DFT results

compound  space group  system  theory  remark  result
zinc-blende InP  F-43m  interstitial K  r²SCAN+rVV10  -  Bader charge on K for defect charge state q = +1 0.64 e
gas-phase reaction Sc(nPr)3 → Sc(nPr)2 + nPr  -  -  a collision-limit estimate on ωB97M(2)//PBE0-D3(BJ)  not checked against measurements  log10 of an upper bound on the high-pressure rate constant in s⁻¹ at 200 °C -11.7; log10 of an upper bound on the high-pressure rate constant in s⁻¹ at 300 °C -6.1; log10 of an upper bound on the high-pressure rate constant in s⁻¹ at 400 °C -2.2
aqueous conversion of [SbF(OH)2(H2O)] (seesaw, singlet) to [SbF(OH)2] (trigonal pyramidal, singlet)  -  balanced by liquid water  ωB97M-V/SMD//B3LYP-D4 with 12 explicit outer waters and a learned potential's vibrations  not checked against measurements; unsure by about 10 kJ/mol  standard Gibbs energy change at 25 °C 2.0 kJ/mol
amorphous oxide of In and Ga in the atomic ratio 1:1  -  In atom (bonded to 5 O at 2.07 to 2.23 Å) (the lower in coupling of 2 such), defect-free, quenched sample 3  r²SCAN with semicore states  such values missed their lab check, which had only other elements; a learned potential made the glass  C_Q(¹¹⁵In) -279 MHz
amorphous Al2O3 surface bearing 7.2 OH groups per nm²  -  reaction MoCl5 → MoCl4* + Cl* at a full inhibitor layer of butylphosphonic acid (bound by BuPO3H2 + OH* → PC4H10O3* + H2O; 5.4 per nm²), 1.11 nm² cell, gas at 10 Pa  transition-state theory on HSE06-D3(BJ)//r²SCAN+rVV10  not checked against measurements; from a constrained structure, not a true saddle; one patch of a glass that a learned potential made; the final products' energy is unknown; the reference layer relaxed to a lower form; the slab has a lower form; with estimated vibrations  log10 of the site-normalized net reaction rate in s⁻¹ at 250 °C, with competing channels neglected -92.6; log10 of the site-normalized net reaction rate in s⁻¹ at 400 °C, with competing channels neglected -72.5; log10 of the site-normalized net reaction rate in s⁻¹ at 550 °C, with competing channels neglected -59.7
O on S's site beside O on S's site in the same plane in free-standing monolayer 2H-MoS2  -  -  HSE06  such sites, shapes and spins missed their lab check  net magnetic moment from spin at q = +1 1 μ_B; net magnetic moment from spin at q = 0 0.0 μ_B
amorphous oxide of In and Zn in the atomic ratio 1:3  -  Zn atom (bonded to 4 O; 3.21 Å from the defect) at an O vacancy (charge +2; the missing O was bonded to 4 Zn; nearest metals Zn at 2.4 Å, Zn at 2.5 Å, Zn at 2.5 Å, Zn at 2.6 Å and Zn at 2.8 Å)  r2SCAN  such values missed their lab check; a learned potential made the glass; the sign means little, as η is near 1  C_Q(⁶⁷Zn) -12.7 MHz; η (EFG) 0.91
amorphous SiO2 slab bearing 4.1 OH per square nanometer of surface  -  band of the O-H stretch of hydrogen-bonded OH bonded to Si (the higher in wavenumber of 2 such; one mode per cell) at the reacting site before the step O-H* + Hf(NEtMe)4 → O-Hf(NEtMe)3* + HNEtMe, 1.5 nm² cell  rev-vdW-DF2  one small patch, and a learned potential made the glass  mean length of the bonds involved in the stretch 0.985 Å